Simulation summary

1. Pr5Co19B6 [P6/mmm]: r²SCAN energy by which the lowest altermagnetic ordering is favored over its best non-AM competitor -91.4 meV per magnetic atom